Computed values

Formula; Space group; Case; Method; Remark; Result
β-Si3N4(0001) with 6.0 Si-H and 6.0 NH per nm²; -; band of the Si-H stretch of SiH bonded to three N (9 modes per cell), 1.5 nm² cell; PBEsol; such values missed their lab check in r2SCAN+rVV10; harmonic wavenumber (intensity-weighted mean) 2146 cm-1
amorphous multicomponent oxide with In, Ga and Zn cations in a mole ratio of 3:1:2; -; O atom (bonded to 2 In and 1 Ga at 1.83 to 2.21 Å), defect-free, quenched sample 4; r2SCAN with semicore states; "such values missed their lab check; a learned potential made the glass"; quadrupole coupling C_Q of ¹⁷O 5.02 MHz
cubic diamond (C); -; B–vacancy pair (V_C–B_C), charge 0, spin 1/2, about Cs symmetry, nucleus: C with 4 C at 1.54 to 1.56 Å, 2.44 Å from the atom with the most spin, mean of 2 alike, the higher in isotropic coupling's size of 2 such; r2SCAN on HSE06 geometries; "may be spin-contaminated; in a test radical the isotropic part was over 25% off the all-electron value"; "isotropic ¹³C hyperfine coupling a 27.3 MHz; axial ¹³C hyperfine coupling b (A∥ = a + 2b) 3.95 MHz"
Ca-substituted polar orthorhombic ZrO2 with Ca on 3.12% of cation sites and 1.56% of the O sites vacant to compensate it; -; (001) film at -2% biaxial strain, one quasi-random Zr31CaO63 cell, single domain, axis 1 the long one and 3 along the polarization as counted from fluorite; r2SCAN+rVV10; not checked against measurements; "elastic constant C44 87 GPa; elastic constant C55 91 GPa; elastic constant C66 131 GPa"
amorphous ZrSiO4; -; reaction Si-O + H2O → Si-OH + H-O of one molecule with one Si-O bond, at one 1.64 Å bond picked for a low transition state, with the attacked Si bonded to 4 O, and the leaving O to 1 Si and 2 Zr at angles of 100° and 137° to the bond; r2SCAN+rVV10; "a learned potential made the glass; other bonds change too; the highest of 2 saddles; the attacked bond doesn't fully break"; zero-point correction to the transition-state energy (relative to the free gas and the empty glass) -0.01 eV
halite-type AlN with gallium replacing 33.3% of the host cations; -; stress-free, one quasi-random Al32Ga16N48 cell; r2SCAN+rVV10; -; volume per cation site 17.20 Å³
the aqueous cleavage of the Si-O bond of Si(OSiH3)2(OH)-OSiH3 (a cluster model of SiO2) by NH2O⁻; -; 3 further explicit waters, etchant at 1 mol/L, associative path; PBE0-D3(BJ)/SMD//B3LYP-D4; "this method missed its lab check; the change with temperature is unreliable; B3LYP-D4 and ωB97M-V disagree, so the saddle may be misplaced; a lower path may exist"; log10 of the Eyring rate per bond in s⁻¹ (80 °C, 1 mol/L of etchant) 1.2
sinoite (Si2ON2); -; C-for-Si substitution; r2SCAN; this charge state isn't settled; Bader charge of the C atom (defect charge +1) 1.46 e
hexagonal GaN; -; Li-Li pair (Li_i–Li_Ga), charge -1, Cs symmetry, local vibrational mode: the highest of 9 found about its light atoms; PBEsol at r2SCAN's lattice; further local modes may be missing; harmonic wavenumber 786 cm-1
amorphous SiO2 with 4.1 OH per nm²; -; "reaction O-H* + AlMe2(OiPr) → O-AlMe2* + iPrOH (AlMe2(OiPr) = isopropoxodimethylaluminium) at a full inhibitor layer of acetic acid (bound by AcOH + OH* → C2H3O2* + H2O; 3.4 per nm²), 1.45 nm² cell, gas at 10 Pa"; transition-state theory on HSE06-D3(BJ)//r2SCAN+rVV10; "not checked against measurements; one patch of a glass that a learned potential made; the slab has a lower form; with estimated vibrations"; "Arrhenius activation energy of the reaction from the adsorbed state (250 °C) 1.00 eV; log10 of the rate constant of the reaction from the adsorbed state in s⁻¹ (250 °C) 3.4; log10 of the reverse rate constant in s⁻¹ (250 °C) 5.7; log10 of the reaction probability per collision (250 °C) -4.1"
subsurface interstitial H under the ferromagnetic Ni(111) surface; -; 2.1 H atoms/nm², most stable site 2.15 to 4.3 Å deep; rev-vdW-DF2; -; "vibrational frequency of H in the fixed host (lowest of three modes) 800 cm⁻¹; vibrational frequency of H in the fixed host (middle of three modes) 809 cm⁻¹; vibrational frequency of H in the fixed host (highest of three modes) 820 cm⁻¹"
reaction Ir(EtCp)(cod)* → Ir(cyclo[CCH2CH2CHCHCH2CH2CH])(EtCp)* + H* on Ir(111); -; cod: 1,5-cyclooctadiene; optB88-vdW//rev-vdW-DF2; this method puts whole depositions too far uphill; reaction energy (each species adsorbed separately) -2.39 eV
amorphous In-Ga-Zn oxide (In:Ga:Zn = 2:2:1); -; "O atom (bonded to 2 In and 2 Ga; 2.44 Å from the defect) at interstitial H (charge +1; as a hydroxyl; nearest metals Ga at 2.3 Å, Ga at 2.4 Å, Ga at 2.6 Å, Zn at 2.7 Å and In at 2.7 Å)"; r2SCAN; "not checked against measurements; a learned potential made the glass; without the cell's charged background, about 0.2 eV higher per unit of positive charge; with the core hole its sign may differ"; "initial-state O 1s binding-energy shift (relative to its element's mean in the defect-free film) 0.53 eV; initial-state O 1s binding-energy shift (relative to the same atom without the defect) -0.04 eV"
zircon-type HfSiO4; -; Sn-for-Si substitution; r2SCAN; -; "distance from the Sn atom to its nearest neighbour, O (charge 0) 1.89 Å; displacement of the Sn atom from the lattice site (charge 0) 0.00 Å; distance from the Sn atom to its nearest neighbour, O (charge -2) 2.06 Å; displacement of the Sn atom from the lattice site (charge -2) 0.63 Å"
the reaction SiH3F* → SiH2F* + H* on Si-terminated C49-TiSi2(021) (axes a < c < b); -; -; r2SCAN+rVV10//rev-vdW-DF2; the same calculation in rev-vdW-DF2 missed its lab check; "activation barrier from the adsorbed reactant 0.15 eV; energy of the transition state relative to the gas-phase reactant -0.23 eV"
8-cation-layer CeO2(110) slab (fluorite, Fm-3m) in vacuum; -; with 1 × (O replaced by 2 Cl) on each face per 42 Å² cell; r2SCAN+rVV10; not checked against measurements; "surface energy (mean of both faces, relative to the crystal and free HCl and H2O at 0 K) 0.56 J/m²; energy relative to the bulk cubic (fluorite, Fm-3m) phase and free HCl and H2O at 0 K 181.4 meV per cation; energy change from the bare film (per O replaced by 2 Cl, taking up HCl and giving off H2O, negative if favorable) -2.278 eV; magnitude of the difference between its faces' vacuum levels 0.00 eV; change in ionisation energy from the bare film (from the bulk band edge, mean of both faces) 3.14 eV"
bare (110) face of tungsten; -; "HfI4 adsorbed on a full inhibitor layer of acetic acid (bound by AcOH → C2H3O2* + ½ H2; 7.4 per nm²), less one molecule per cell,, 1.48 nm² cell"; r2SCAN+rVV10; -; "shortest distance from the molecule's I to an inhibitor's H 3.29 Å; height of the precursor's Hf above the undisturbed layer's top heavy atom 4.2 Å; net Bader charge of the adsorbed molecule -0.19 e"
gaseous IrCp(PF3); -; name: (cyclopentadienyl)(trifluorophosphine)iridium; binary-encounter-Bethe (BEB) theory on Hartree-Fock orbitals with an ωB97M-V threshold; "not checked against measurements; Hartree-Fock's electronic state may differ from DFT's; a ground state's spin is unsure"; "peak total electron-impact ionization cross section 20.8 Å²; electron energy at the peak of the ionization cross section 84 eV"
gaseous W(NH2)3; -; name: triamidotungsten; B2GP-PLYP-D3(BJ)//ωB97X-D3(BJ); "not checked against measurements; a ground state's spin is unsure"; adiabatic ionization energy 6.15 eV
gas-phase reaction WF6 + H2O → WF5(OH) + HF; -; -; transition-state theory on CCSD(T)//PBE0-D3(BJ); "not checked against measurements; the barrier from the reactants' complex may be much higher"; "log10 of the rate per molecule in s⁻¹ under 100 Pa of the co-reactant (200 °C) -6.2; log10 of the rate per molecule in s⁻¹ under 100 Pa of the co-reactant (300 °C) -4.6; log10 of the rate per molecule in s⁻¹ under 100 Pa of the co-reactant (400 °C) -3.5"
polar Pca2₁ phase of HfO2 with 6.25 cat.% La and 3.12 cat.% Mo; -; stress-free, one quasi-random Hf29La2MoO64 cell, uniform polarization reversal with the polar and spacer layers swapping roles; r2SCAN+rVV10; "this method missed its lab check; another path to the same state is lower; real films switch at far lower fields"; "intrinsic coercive field from the path's steepest slope (forward) 12.1 MV/cm; intrinsic coercive field from the path's steepest slope (backward) 12.1 MV/cm"
CuAu-I ordered InGaAs2; P-4m2; vacancy of Ga, net spin 1 μB at charge -2 and 0 μB at charge -3; r2SCAN; "one charge would lose its carrier to a band; this method missed its lab check"; "transition level above valence band (-2/-3) 0.41 eV; transition level below conduction band (-2/-3) -0.11 eV"
gaseous InMe3(OH2)⁺; -; doublet, cation of: aquatrimethylindium; ωB97X-D3(BJ); -; "highest Hirshfeld spin population on one methyl ligand 0.79; Hirshfeld spin population on the aqua ligand 0.0"
monoclinic Ga2O3; -; N at an interstitial site, charge 0, spin 1/2, about C1 symmetry, nucleus: O with 3 Ga at 1.83 to 1.95 Å, 2.74 Å from the atom with the most spin; HSE06; -; "isotropic ¹⁷O hyperfine coupling a -8.37 MHz; axial ¹⁷O hyperfine coupling b (A∥ = a + 2b) -2.19 MHz; quadrupole coupling eQVzz/h of ¹⁷O 6.65 MHz; field-gradient asymmetry η 0.08; net spin on the atom (in its Voronoi cell) 0.012 electrons; net s spin on the atom (in its PAW sphere) 0.001 electrons"